Calculations on CoAlGe (space group P4/nmm, tetragonal) with r²SCAN yield a volume of 14.1 Å³ per atom. With GGA-PBEsol, we obtain for La2AlSi2 (space group Immm) a phonon-limited resistivity at 300 K of 60.6 μΩ cm. Calculations on Hf<sub>4</sub>ZnGaC<sub>2</sub> (space group P-6m2, hexagonal) with HSE yield a density of states within about 0.2 eV of the Fermi level of 0.334 states/eV per atom. With SG4, we obtain for RbIBr<sub>2</sub> (space group R-3m, rhombohedral) a volume of 37.8 Å³ per atom. Calculations on CaMg2Pt2 (space group I4/mmm) with r²SCAN yield a resistivity times mean free path, ρλ (along c) of 8.798 10⁻¹⁶ Ω m². Calculations on chalcopyrite ZnGeN<sub>2</sub> ((001) biaxial strain, ε<sub>∥</sub> = +1%, ε<sub>⊥</sub> = 0) with N12 yield an energy relative to the unstrained cell of 2.503 meV/atom and a mean in-plane stress, positive in tension of 3.784 GPa. Calculations on Na<sub>2</sub>WO<sub>2</sub>F<sub>4</sub> (space group C2/m, monoclinic) with r²SCAN yield a calculated band gap of 2.95 eV. With GGA-PBEsol, we obtain for ilmenite-type ZnSiO<sub>3</sub> (remark: without LO-TO splitting) a highest zone-center phonon of 767 cm⁻¹. With r²SCAN, we obtain for TiSi<sub>3</sub>C<sub>4</sub> (space group Amm2, orthorhombic) ((001)-plane biaxial strain: -2%) an energy relative to the unstrained cell of 10.41 meV/atom and a mean in-plane stress, positive in tension of -7.638 GPa. Calculations on B<sub>4</sub>N<sub>2</sub>PAs (space group R3m, rhombohedral) (+2.4% uniaxial strain parallel to [11-20]) with GFN1-xTB (tight binding) yield a volume of 9.4 Å³ per atom. With GGA-PBEsol, we obtain for BaHfN<sub>2</sub>O<sub>8</sub> (space group C2/m, monoclinic) a volume of 12.9 Å³ per atom. Calculations on BaSrZnTeO<sub>6</sub> (space group F-43m, cubic) with r2SCAN0+SOC yield a calculated smallest direct gap of 4.465 eV.